Q: What does PBEsol give for D019 WIr3(0001) surface (slab thickness = 8.8 Å)?
A: The calculated VBM–CBM gap is 0.00 eV.

Task: estimate the HSE06 result for hexagonal LiAgC2(11-20) surface (space group #187) (slab thickness = 7.5 Å).
Answer: γ_surf 0.24 J/m2

Task: estimate the r2SCAN result for a neutral vacant Ga site (site 2 of 4) in tetragonal AgIn2Ga9 (space group #123) (periodic cell with 24 atoms).
Answer: electronic density of states near the Fermi level (within about 0.4 eV) 0.377 states/eV per atom

Q: What does r2SCAN+rVV10 give for substitutional Mo on the Ag site in chalcopyrite silver indium ditelluride (Mo doping level: 25%) (remark: doubtful: the run may have ended in a false, metastable or unconverged electronic or spin state)?
A: The total spin magnetic moment of the cell is 0.970 μB and the largest single-site spin moment (m_max) is 0.769 μB.